## LiFeN [Pmn21], (100) surface, 7.1 Å film
N12 results
electronic density of states near the Fermi level (within about 0.2 eV): 0.383 states/eV per atom
spin polarisation near the Fermi level: -23.98 %
maximum atom-resolved spin moment: 1.818 μ_B

## Sn3AgAu3 [No. 148], (10-11) facet, 12.9 Å thick layer
HSE06 results
electronic density of states near the Fermi level (within about 0.2 eV): 0.371 states/eV per atom

## ZnNiCu2Te4 [No. 121], Bi at the Te position (Bi(Te)), 1 in every 16 substituted
MS0 results
remark: doubtful: it includes the strain energy of another functional's geometry
substitution energy E_sub: 0.97 eV

## IrY4Te3 [No. 65], Lu at the Y position (Lu(Y)) (next to 2 Ir and 4 Te), 1 in every 16 substituted
r2SCAN results
substitution energy E_sub: 0.29 eV

## AuKC2 [No. 123], (110) facet, 6.0 Å thick layer
PBEsol results
conduction band minimum below the vacuum level: 2.75 eV

## SrSe3 [No. 113]
mTASK results
hole eff. mass (directional harmonic avg.): 1.427 mₑ
median optical transition energy: 5.600 eV

## CrIr5 [P4/mmm], (110) surface, 7.6 Å film
PBEsol results
WF: 5.46 eV

## tetragonal InAgSe2, Na at the Ag position (Na(Ag)), 1 in every 8 substituted
SCAN+rVV10 results
remark: doubtful: it includes the strain energy of another functional's geometry
substitution energy E_sub: -1.81 eV

## BiSr2I [No. 166], (11-20) facet, 4.9 Å thick layer
HSE06 results
surface energy σ: 0.43 J m-2

## Ta5B2Ge [No. 69], Nb at the Ta position (Nb(Ta)) (4-fold site), 1 in every 20 substituted
r2SCAN results
electronic density of states near the Fermi level (within about 0.4 eV): 0.306 states/eV per atom

## Si2CGe [C2], (100) surface, 17.2 Å film
PBEsol results
VBM depth below vacuum: 4.98 eV

## InRb2Br5 [No. 123]
r2SCAN results
theoretical Eg: 2.19 eV